Calculated properties

SiC [P63mc], Be on Si's site at the C core of the basal 30° Shockley partial, 4H polytype, Burgers vector 1/3⟨1-100⟩, line along ⟨11-20⟩, glide plane (0001), core structure: glide set, with its core atoms paired along the line, one defect per 12.3 Å of line / HSE06 on r2SCAN geometries (remark: the same calculation in r2SCAN missed its lab check in Si) / defect–dislocation interaction energy at EF = Eg/2 above the VBM, attraction counted as positive, charge -1 at the core and -2 in bulk: 0.56 eV / binding energy to the dislocation in charge state 0 (positive = attractive): 1.78 eV / binding energy to the dislocation in charge state -1 (positive = attractive): 1.01 eV / binding energy to the dislocation in charge state -2 (positive = attractive): 0.14 eV
low-density amorphous SiO2, one NO molecule, at one cell's bottleneck, in a ring of 9 Si and 9 O atoms, centred 2.59 Å from the nearest atom of the undisturbed glass, closest contact O to O 2.72 Å, at the transition state / r2SCAN+rVV10 (remark: the glass is a bond-switching model; the search can miss sites where the gas takes an electron or reacts) / highest harmonic frequency of the guest (host atoms fixed): 1990 cm^-1 / 2nd highest harmonic eigenfrequency of the guest with the glass immobilised: 180 cm^-1 / 3rd highest guest harmonic frequency in the frozen-host approximation: 110 cm^-1 / rigid-host harmonic frequency ω of guest mode 4 (in descending order of frequency): 60 cm^-1
hydroxylated hexagonal La2O3(0001) at a coverage of 10.0 OH per nm², reaction O-Zr(C5H5)(NMe2)2* + H2O → O-Zr(C5H5)(NMe2)(OH)* + HNMe2 (co-reactant's ligand exchange; following O-H* + ZrCp(NMe2)3 → O-Zr(C5H5)(NMe2)2* + HNMe2; the grafted Zr is bonded to one O and one OH of the surface), 1.20 nm² cell / transition-state theory on HSE06-D3(BJ)//r2SCAN+rVV10 (remark: r2SCAN+rVV10 missed its lab check on barriers; the barrier may be largely the molecule's release from another site) / common logarithm of the barrier-crossing frequency per free site, in s⁻¹, from the gas at 1 Torr and 400 °C: 4.9 / log k (base 10, s⁻¹) referenced to the adsorbed state, T = 100 °C: 7.1 / log k (base 10, s⁻¹) referenced to the adsorbed state, T = 200 °C: 8.4 / log k (base 10, s⁻¹) referenced to the adsorbed state, T = 300 °C: 9.3 / log k (base 10, s⁻¹) referenced to the adsorbed state, T = 400 °C: 9.9
gaseous ZrHCl3, name: trichlorohydridozirconium / G0W0@ωB97X-D3(BJ)//ωB97X-D3(BJ) (remark: not checked against measurements) / binding energy of occupied level 1 counted down from the HOMO, degenerate levels counted once: 11.6 eV / binding energy of occupied level 2 counted down from the HOMO, degenerate levels counted once: 12.2 eV / binding energy of occupied level 3 counted down from the HOMO, degenerate levels counted once: 12.5 eV / binding energy of occupied level 4 counted down from the HOMO, degenerate levels counted once: 12.9 eV / binding energy of occupied level 5 counted down from the HOMO, degenerate levels counted once: 13.6 eV / binding energy of occupied level 6 counted down from the HOMO, degenerate levels counted once: 24.9 eV
hafnium silicate model compound SiF3-OHf(OH)3 undergoing Si–O rupture through acidic hydrolysis with H3O⁺ in aqueous medium, 3 further explicit waters, etchant at 1 mol/L, associative path / ωB97M-V/C-PCM//B3LYP-D4 (remark: this method missed its lab check; the metal has fewer neighbors than in many solids, so may react far more easily than its film; the metal may hold too few waters; forms with a further bridge, which can be much lower, were left out) / ΔG‡ at 25 °C (maximum rise in G from the reactants or any prior minimum): 59.7 kJ mol⁻¹ / lg(k/s⁻¹) per bond from Eyring theory at 25 °C and c(etchant) = 1 mol/L: 2.3
H transfer from adsorbed N2H4 to the surface, leaving adsorbed NH2NH, on Ir(211) already bearing 1.6 MeCp ligands per square nanometer, 1.82 nm² cell / rev-vdW-DF2 (remark: this method missed its lab check on clean surfaces' barriers) / forward activation barrier from the adsorbed reactant: 0.56 eV / activation energy of the reverse reaction from the separately adsorbed products: 1.23 eV
gas-phase reaction HfMe(OMe)3 → Hf(OMe)3 + Me / a collision-limit estimate on CCSD(T)//PBE0-D3(BJ) (remark: not checked against measurements) / upper limit of log10 k∞ (k∞ in s⁻¹) at 200 °C: -16.4 / upper limit of log10 k∞ (k∞ in s⁻¹) at 300 °C: -10.3 / upper limit of log10 k∞ (k∞ in s⁻¹) at 400 °C: -5.9
bare tetragonal W2N(001), of the β-Mo2N type, ordered monolayer of the phosphonic acid C12H27O3P (R-PO(OH)2 → RPO3H* + ½ H2, R = dodecyl), 3.64 molecules per nm², 2 per cell / r2SCAN+rVV10 on rev-vdW-DF2 geometries (remark: not checked against measurements) / work function of the unfunctionalized surface: 3.92 eV
bare Al(111) surface, C atom (bonded to 3 H and N; one of 6 alike) of intact adsorbed HfCp(NMe2)3, coverage 0.91 per nm² / PBEsol ΔSCF on r2SCAN+rVV10 geometries (remark: not checked against measurements; the hole is probably overscreened in this small cell; a charge-transfer final state, so the main line may lie higher) / ΔBE(C 1s) vs. C bonded to 3 H and N in HfCp(NMe2)3(g) (adsorbate-free surface work function added): 0.40 eV
vapor-phase oxidative addition (OA) step RhCl3 + PH3 → RhH(PH2)Cl3 / ωB97X-D3(BJ) (remark: a ground state's spin is unsure) / Hirshfeld charge of Rh in the first reactant: 0.47 e
hydroxylated cubic bixbyite In2O3(111) with 3.4 bridging OH groups per nm², reaction O-InMe(dmp)* + H2O → O-In(OH)(dmp)* + CH4 (co-reactant's ligand exchange; following O-H* + InMe2(dmp) → O-InMe(dmp)* + CH4; the grafted In is bonded to one O and one OH of the surface; dmp = 3-dimethylaminopropyl), 1.78 nm² cell / rev-vdW-DF2//r2SCAN+rVV10 (remark: not checked against measurements) / adsorption energy before reaction (negative if bound): -1.00 eV / net reaction energy including product desorption, from separated reactants to separated products: -0.79 eV / energy of the separated products relative to the separated reactants, at the best site found: -0.94 eV / pre-desorption reaction energy, from separated reactants to adsorbed products: -0.97 eV / E_des (product): 0.19 eV
amorphous In-Ga-Zn-O (In:Ga:Zn = 2:3:1), O atom (bonded to 1 In, 1 Ga and 1 Zn; 3.12 Å from the defect) at an O vacancy (charge 0; the missing O was bonded to 1 In and 2 Ga; nearest metals Ga at 1.6 Å, In at 1.7 Å, Ga at 2.8 Å, Ga at 3.2 Å and Ga at 3.6 Å) / r²SCAN (remark: such values missed their lab check; a learned potential made the glass; includes a lasting rearrangement of the glass) / NQCC C_Q for ¹⁷O: 5.20 MHz / EFG asymmetry parameter η: 0.67
one V atom on free-standing monolayer 1T-ZrS2 with two S vacancies, one in each face and as close as they can be, at the transition state for passing through / r2SCAN+rVV10 (remark: the spin state depends on the k-mesh) / Hirshfeld magnetic moment of V: 2.92 μ_B / total magnetisation: 1 μ_B
C_O-H complex near the a-HfO2/a-InGaZnO4 interface, 1.0 Å into the amorphous InGaZnO4 from interface 2 / HSE06 (remark: one site in one model; this method missed its lab check) / A_iso(C-13) at the site of maximum spin density, q = 0: 73.1 MHz
m-HfO2, (S_O + Lu_Hf) complex, charge -1, on the O site with 3 Hf at 2.04 to 2.14 Å, atom: S with 4 Hf at 2.37 to 3.16 Å, 1 Lu at 2.63 Å and 8 O at 2.66 to 3.00 Å, part of the defect / r2SCAN ΔSCF (remark: such values missed their lab check, which had only other elements) / S 2p binding energy minus that of sulfur substituting for oxygen in charge state 0: -0.32 eV / initial-state contribution to the S 2p core-level shift relative to substitutional S on the O site in charge state 0: -0.33 eV / final-state screening term in ΔEB(S 2p) relative to S_O(q = 0): 0.01 eV
β-Ga2O3, (Zn_Ga + Ti_Ga) complex, in its lowest form at each charge / r²SCAN (remark: its two charges lie on unlike sites or axes; not checked against measurements) / (1+/0) donor level above the valence band: 0.00 eV / dε(+1/0)/dP, referenced to the VBM: 2 meV/GPa / pressure coefficient of EC − ε(+1/0): 43 meV/GPa